formula; symmetry; method; result; experiment
rhombohedral AgCdBr3; R3c; HSE06; formation energy -0.77 eV per atom; -
monoclinic RbTl2BS3; P2_1/m; r2SCAN+rVV10; volume 25.8 Å³ per atom; -
Zr5Si3N; P63/mcm; a learned potential, quasi-harmonic to first order, on a structure that the potential relaxed and DFT didn't; "mean linear thermal expansion at 300 K by a learned potential 7.4 10⁻⁶/K; mean linear thermal expansion from 300 to 1000 K by a learned potential 8.1 10⁻⁶/K; mean Grüneisen parameter at 300 K by a learned potential 1.63; thermal pressure coefficient at 300 K by a learned potential 3.53 MPa/K; thermal expansion along a at 300 K by a learned potential 4.3 10⁻⁶/K; thermal expansion along b at 300 K by a learned potential 4.3 10⁻⁶/K"; -
ScZrN2; R-3m; r2SCAN, from the optical spectrum; plasma energy of the free electrons 6.55 eV; -
hexagonal NaBC; P6_3/mmc; r2SCAN; "share of the lattice thermal conductivity that is tunnelling between modes at 300 K by the Boltzmann equation in r2SCAN 0.0 %; ratio of the best direction's lattice thermal conductivity to the worst's at 300 K by the Boltzmann equation in r2SCAN 4.31; lattice thermal conductivity in its worst direction at 300 K by the Boltzmann equation in r2SCAN 26.61 W/(m K); mean width of the phonons, as a share of their frequency, at 300 K by the Boltzmann equation in r2SCAN 0.6 %; lattice thermal conductivity in its best direction at 300 K by the Boltzmann equation in r2SCAN 114.84 W/(m K); free path beyond which half of the heat is carried at 300 K by the Boltzmann equation in r2SCAN 52.8 nm"; -
monoclinic HoNbO4 (holmium niobate); C2/c; r2SCAN, of the electrons alone, at long wavelengths; "refractive index 2.123; birefringence 0.115"; -
cubic TlSbO3; Fd-3m; r2SCAN; "hole mass in the heaviest direction 2.46 mₑ; holes' distance to the next band at their edge 0.27 eV; electrons' least distance to the next band, among the states near their edge 0.71 eV; holes' least distance to the next band, among the states near their edge 0.00 eV; distance from the electrons' edge to the other spin's 0.00 eV; distance from the holes' edge to the other spin's 0.00 eV"; -
monoclinic Na2ZnGeO4; Pc; r2SCAN; "density-of-states mass of the electrons 0.38 mₑ; electron mass in the lightest direction 0.37 mₑ; electron mass in the heaviest direction 0.40 mₑ; electrons' distance to the next band at their edge 3.55 eV; density-of-states mass of the holes 11.05 mₑ; hole mass in the lightest direction 5.44 mₑ"; -
zircon thorium germanate; -; r2SCAN, Reuss's bound at 300 K; Reuss bulk modulus at 300 K by r2SCAN 162 GPa; bulk modulus 186 GPa (zircon)
D019 trititanium aluminide; -; r2SCAN; magnetic moment 0.00 μB per atom; -
orthorhombic CaIn8; Fmmm; r2SCAN; "density 6.69 g/cm³; cohesive energy 2.53 eV/atom; states at Fermi level 0.42 per eV per atom"; -
cubic AgAu2Zn; Fm-3m; PBEsol; magnetic moment 0.00 μB per atom; -